Calculated properties

SG4 gives Sb₄AlNAs₄ (I4̄) a density of states within about 0.2 eV of the Fermi energy of 0.254 states/eV per atom.